Computed values

ωB97X-D3(BJ) run on gas-phase abstraction Ru(EtCp)2 + F → Ru(cyclo[C(CHCH3)CHCHCHCH])(EtCp) + HF finished: entropy change from separated reactants to the transition state on the doublet potential energy surface at 298 K and 1 bar = -118.5 J/(mol K), ZPE correction to the doublet barrier height measured from the isolated reactants = -12.8 kJ mol⁻¹